Simulation summary

Q: What does PBEsol give for the band of the rock of CH3 bonded to C (mixed with the Hf-N stretch of N bonded to two C and Hf; symmetric N-C stretch of CH2 bonded to C and N; the 5th highest in wavenumber of 7 such; one mode per cell) at the reacting site after the step O-H* + Hf(NEt2)4 → O-Hf(NEt2)3* + HNEt2 on α-cristobalite SiO2(101) slab bearing 4.9 single silanols (≡Si-OH) per square nanometer of surface (1.6 nm² cell) (remark: not checked against measurements; the product may have lower forms; rough, from few k-points)?
A: The absolute IR intensity A per cell (E ∥ surface, both directions summed) is 21 km/mol.